First-principles data

Compound, Case, Functional, Remark, "log10 uptake-rate ratio, Cu(111) over HfO2, at 150 °C (lower bound)", "log10 uptake-rate ratio, Cu(111) over HfO2, at 250 °C (lower bound)", "Upper bound on log10 of the uptake-rate ratio, Cu(111) to HfO2, at 150 °C", "Upper bound on log10 of the uptake-rate ratio, Cu(111) to HfO2, at 250 °C"
bare Cu(111) versus amorphous HfO2 with 6.7 OH per nm², "initial uptake of HfCl4 after the inhibitor 2,2,6,6-tetramethyl-3,5-heptanedione (enol) (100 Pa; a full layer wherever it stays), precursor at 10 Pa", transition-state theory on optB88-vdW//r2SCAN+rVV10 (no better than guessing on published processes), "r2SCAN+rVV10 missed its lab check on sticking probabilities; first steps on ideal surfaces, not a film's selectivity; one patch of a glass that a learned potential made; the limits are for a further step that takes 1 s or no time; this approach missed its lab check on selectivity; uptake on Cu(111) may be too high", 4.2, 4.4, 7.1, 8.8